| compound | space group | theory | remark | total magnetic moment per atom [μ_B/atom] |
|---|---|---|---|---|
| 2H-TaTe2 | - | rev-vdW-DF2 | the magnetic order is undecided | 0.08 |
| orthorhombic NbLa3O7 | Pnma | DFT-HSE06 | - | 0.00 |
| tetragonal MnZr5Sb2 | I4/mcm | DFT-r2SCAN | - | 0.00 |
| CsCl-type ZnTi | - | DFT-r2SCAN | - | 0.00 |
| tetragonal AlMg2AgS4 | I-42m | DFT-r2SCAN | - | 0.00 |
| Na4MgIn(PO4)3 | R3c | DFT-HSE06 | - | 0.00 |
| monoclinic Zr4HfO | C2/c | DFT-r2SCAN | - | 0.00 |
| trigonal VNiTe2 | P-3m1 | DFT-r2SCAN | the magnetic order is undecided | 0.00 |
| orthorhombic Pd7Nb | Cmmm | DFT-r2SCAN | - | 0.00 |
| Sn(SCN)2 | P-1 | r2SCAN+rVV10 | - | 0.00 |
| kappa-Ga2O3 | Pna21 | DFT-r2SCAN | - | 0.00 |
| rhombohedral Au6Sr2Ge3 | R-3c | DFT-r2SCAN | - | 0.00 |
| trigonal La4Te2I3 | P-3m1 | HSE06+D3 | - | 0.00 |
| tetragonal Ca2Ga2SiO8H2 | I-42m | DFT-r2SCAN | - | 0.00 |
| W2TeS3 | P3m1 | vdW-DF-cx | - | 0.00 |
| L12 Rh3Ta | - | DFT-r2SCAN | - | 0.00 |